DFT results

We ran DFT-r2SCAN on trigonal MgCdSTe (space group P3m1) and found that its a-axis lattice constant is 4.348 Å, its length of lattice vector c is 14.21 Å, its theoretical density is 4.232 g/cm³, its average nearest-neighbor distance ⟨dNN⟩ is 2.626 Å and its average distance d_avg from Mg to the 4 nearest atoms is 2.687 Å.
We ran r2SCAN+rVV10 on a (10-10)-oriented surface of trigonal In6P3SbAs2 (space group P31m) (12.8 Å thick film) and found that its E_vac − E_CBM is 4.0 eV.
We ran PBE+D3(BJ) on a two-dimensional structure of monoclinic WTaS4 (space group Cm) (1-layer) and found that its average nearest-neighbor distance ⟨dNN⟩ is 2.427 Å, its distance between the outermost atomic planes is 3.143 Å, its a-axis lattice constant is 3.246 Å and its b lattice parameter is 5.632 Å.
When a neutral sulfur vacancy defect (Vac_S) (5-fold site) in hexagonal copper monosulfide (in the sulfur-rich limit, using a cell of 36 atoms) is calculated with DFT (LDA) (remark: doubtful: it includes the strain energy of another functional's geometry), the defect formation enthalpy ΔHf is 3.6 eV.
We ran DFT-PBE on an iron dopant on a nickel site (Fe_Ni) in tetragonal nickel(II) oxide (space group I4/mmm) (12.5% Fe-doped, under +2.4% (001) epitaxial strain) (remark: not the ground state) and found that its a-axis lattice constant is 3.045 Å, its length of lattice vector c is 4.156 Å, its ⟨dNN⟩ (dopant site, 6-fold coordination) is 2.125 Å and its volumetric strain based on volume per atom is 1.116 %.
When a (11-20)-oriented surface of rhombohedral AgCuBr2 (space group R3m) (8.1 Å thick film) is calculated with DFT-PBEsol, the surface formation energy is 0.1 J/m^2.
When a (11-20)-oriented surface of trigonal Ge2SiC (space group P3m1) (5.2 Å thick film) is calculated with DFT-r2SCAN (remark: doubtful: it includes the strain energy of another functional's geometry), the surface formation energy is 0.7 J/m^2.
We ran DFT-PBEsol on γ-Ge3N4 (space group Fd-3m) and found that its mean atomic volume is 10 Å³ per atom.
We ran DFT-PBE on AuTl2 (space group I4/mcm) and found that its formation enthalpy is 0.0 eV/atom.
We ran DFT-PBE on a (111)-oriented surface of NaTl-type ZnLi (space group Fd-3m) (10.7 Å thick film) and found that its E_vac − EF is 2.8 eV.
We ran DFT (LDA) on AlB2-type chromium diboride (space group P6/mmm) and found that its magnetic moment per atom is 0.2 Bohr magnetons per atom.
When a neutral tellurium vacancy defect (Vac_Te) in tetragonal BiCuOTe (space group P4/nmm) (32-atom cell, chemical potentials of the pure elements) is calculated with PET-MAD-S 1.6 (machine-learned potential), the defect formation enthalpy ΔHf is 2.6 eV.
When a (111)-oriented surface of L12 FePd3 (space group Pm-3m) (8.8 Å thick film) is calculated with SevenNet-0 (machine-learned potential), the surface formation energy is 1.2 J/m^2.
We ran PBE+D3(BJ) on trigonal Ga2In2SSe3 (space group P3m1) (biaxially strained by -0.5% in the (0001) plane) and found that its a-axis lattice constant is 3.822 Å and its length of lattice vector c is 16.32 Å.
We ran r2SCAN+rVV10 on a two-dimensional structure of rhombohedral GeIn2Te4 (space group R-3m) (1-layer) and found that its average nearest-neighbor distance ⟨dNN⟩ is 2.902 Å, its distance between the outermost atomic planes is 10.36 Å and its a-axis lattice constant is 4.231 Å.
When monoclinic Al2In3AsP4 (space group Cm) is calculated with SevenNet-0 (machine-learned potential), the arithmetic mean of the Voigt and Reuss shear moduli is 29.14 GPa, the VRH Young's modulus is 75.91 GPa, the Γ-point frequency of the computational cell's topmost phonon branch is 392.9 cm⁻¹, the energy of mixing ΔE_mix (reference states: In3Al2As5 and In3Al2P5, both in space group Imm2) is 4.435 meV/atom, the Poisson's ratio νH in the Hill approximation is 0.302 and the Vickers hardness HV from an empirical formula is 4.400 GPa.
When triclinic InScSiGeO7 (space group P1) is calculated with B3LYP, the computed largest gap near EF is 5.140 eV and the computed HOMO-LUMO gap is 5.140 eV.
We ran DFT (LDA) on InGa4AlN6 (space group Cm) and found that its computed largest gap near EF is 1.508 eV and its computed HOMO-LUMO gap is 1.508 eV.
When rhombohedral NaCsF2 (space group R-3m) is calculated with PET-MAD-S 1.6+D3(BJ) (machine-learned potential), the elastic stiffness coefficient c44 is 20.66 GPa, the Poisson's ratio νH in the Hill approximation is 0.324, the polycrystalline longitudinal sound velocity is 3.542 km s⁻¹, the polycrystalline shear wave velocity is 1.808 km s⁻¹ and the Debye temperature ΘD from the average sound velocity is 227.8 K.
We ran DFT-PBEsol on a neutral zinc vacancy defect (Vac_Zn) in smithsonite (zinc carbonate) (space group R-3c) (40-atom cell, chemical potentials of the pure elements) and found that its defect formation enthalpy ΔHf is 5.4 eV.
We ran vdW-DF-cx on a neutral In-on-As antisite in In2NAs (space group R3m) (28-atom cell) and found that its density of states within about 0.4 eV of the Fermi energy is 0.170 states/eV per atom.
We ran DFT-PBE on NiSi2 (space group Fm-3m) and found that its a-axis lattice constant is 5.443 Å, its theoretical density is 4.730 g/cm³, its average nearest-neighbor distance ⟨dNN⟩ is 2.357 Å and its average distance d_avg from Ni to the 8 nearest atoms is 2.357 Å. Experimentally, it has a = 5.406 Å (cubic) and a density of 4.83 g/cm³.
When a neutral Al vacancy (site 2 of 2) in LaAlO3 (space group Cmcm) (30-atom cell) is calculated with DFT-PBEsol, the average outward breathing displacement of the defect's nearest neighbours is 0.085 Å and the maximum host-atom displacement is 0.254 Å.
We ran DFT-PBE on a (100)-oriented surface of ε-SnAg3 (4.9 Å thick film) and found that its average nearest-neighbor distance ⟨dNN⟩ is 2.969 Å, its film thickness t from the outermost nuclear positions is 2.455 Å and its minimum distance between any two atoms is 2.967 Å.
When a nitrogen dopant on a carbon site (N_C) in cubic Ge7C (space group P-43m) (1 in every 4 substituted) is calculated with GFN1-xTB (tight binding), the density of states within about 0.4 eV of the Fermi energy is 0.175 states/eV per atom.
We ran rSCAN on a two-dimensional structure of hexagonal boron nitride (space group P-6m2) (1-layer) and found that its E_vac − E_CBM is 0.9 eV. Experiment gives BN (cubic, F-43m) an electron affinity of -0.3 eV.
When L12 NiFe3 (space group Pm-3m) is calculated with DFT-PBEsol, the mean atomic volume is 11 Å³ per atom.
When HfZr4N5 (space group I4/m) is calculated with vdW-DF-C09, the density of states within about 0.2 eV of the Fermi energy is 0.312 states/eV per atom.
We ran PET-OMat-S+D3(BJ) (machine-learned potential) on monoclinic SnHfSeS3 (space group C2/m) and found that its formation enthalpy is -1.0 eV/atom.
We ran optB88-vdW on monoclinic titanium trisulfide (space group P21/m) and found that its computed minimum direct band gap is 0.352 eV. When TiS3 (P21/m) is measured, the band gap is 1.3 eV.
When a (100)-oriented surface of orthorhombic MoW (space group Cmmm) (11.1 Å thick film) is calculated with DFT-PBE, the density of states within about 0.2 eV of the Fermi energy is 0.913 states/eV per atom.
When rhombohedral Ga5PSb4 (space group R3m) is calculated with TPSS, the density of states within about 0.4 eV of the Fermi energy is 0.050 states/eV per atom.